Computed values

| Formula | Space group | System | Functional | Remark | Result |
|---|---|---|---|---|---|
| Au5Sn | R32 | - | PBE | - | DOS within ~0.2 eV of E_F 0.281 states/eV per atom |
| FeGeHf | No. 189 | -3% biaxial strain in the (10-10) plane | SCAN | - | DOS within ~0.2 eV of E_F 0.558 states/eV per atom |
| rock-salt SnSb | Fm-3m | +0.8% biaxial strain in the (001) plane | LDA (VWN) | - | DOS within ~0.2 eV of E_F 0.465 states/eV per atom; mean Fermi speed 13.28 10⁵ m/s |
| bcc Mo | - | +1.5% biaxial strain in the (001) plane | optB88-vdW | - | DOS within ~0.2 eV of E_F 0.651 states/eV per atom; mean Fermi speed 7.773 10⁵ m/s |
| Se₄SnW | No. 10 | at 1 GPa | r2SCAN | - | DOS within ~0.2 eV of E_F 0.344 states/eV per atom |
| orthorhombic GeNi | No. 62 | - | PW91 | - | DOS within ~0.2 eV of E_F 0.331 states/eV per atom |
| Ge₂LiPt | No. 58 | - | PBE | - | DOS within ~0.2 eV of E_F 0.319 states/eV per atom |
| WC-type NbN | P-6m2 | - | RPBE | - | DOS within ~0.2 eV of E_F 0.110 states/eV per atom |
| AuCuIn₂Sn₆ | No. 5 | - | r2SCAN | doubtful | DOS within ~0.2 eV of E_F 0.370 states/eV per atom |
| LaNiZn2 | Cmmm | +1.2% uniaxial strain along [010] | PBE | - | DOS within ~0.2 eV of E_F 0.646 states/eV per atom |
| SrHfRu2Si2 | P4mm | - | r2SCAN | - | DOS within ~0.2 eV of E_F 0.618 states/eV per atom |
| N₂TiZr | No. 164 | - | PW91 | - | DOS within ~0.2 eV of E_F 0.417 states/eV per atom; mean Fermi speed 3.682 10⁵ m/s |